r²SCAN run on LaBiGa₂O₆ (#36) finished: density = 7.61 g/cm³, energy above competing phases = 48 meV/atom, cohesive energy = 5.18 eV/atom
r²SCAN run on LaHg₁₁ (#141) finished: net magnetic moment = 0.00 μB per atom
HSE run on CsRbLiPO₄ (#62) finished: computed band gap = 5.80 eV
GGA-PBEsol run on Ni3Al2Ge2 (R-3m), (0001) surface, no spin finished: work function = 4.87 eV
r²SCAN run on TiNbWPb (#129) finished: formation energy = 0.01 eV per atom
r2SCAN+U+rVV10 run on LuCu₃O₆ (#12) finished: shear modulus = 55 GPa, Young's modulus = 146 GPa
r²SCAN run on CaZrN₂ (#15), neutral vacant N site finished: change of the net moment by a vacancy = 0.00 μB
r2SCAN+rVV10 run on Tl₂CuVSe₄(010) surface (#5) finished: surface energy = 0.22 J/m²